r²SCAN molecular dynamics predicts that the recoil ejection of HfCl from the surface of initially bare monoclinic HfO2(-111), then modified (O replaced by 2 Cl: 0.8 per nm²) (kick along the outward normal to the group HfCl as a whole with ligands that it shared with its neighbours, which has 5 Hf-O, 1 Hf-Cl and 1 Cl-Hf bonds to the surface and whose Hf lies 1.77 Å below the highest atom, 1.31 nm² cell at 0 K, one trajectory after a recoil of 19.6 eV, the departing fragment being the kicked atoms with any ligands that hung on them, less any that have broken away) (remark: may be off, as the trajectory didn't conserve energy well) has a F_restore on the departing fragment, t = 13.9 fs of 5.79 eV/Å, a F_restore on the departing fragment, t = 25.55 fs of 6.95 eV/Å, a F_restore on the departing fragment, t = 41.04 fs of 6.54 eV/Å, a F_restore on the departing fragment, t = 57.25 fs of 6.42 eV/Å, a F_restore on the departing fragment, t = 77.99 fs of 7.05 eV/Å and a F_restore on the departing fragment, t = 108.08 fs of -7.42 eV/Å.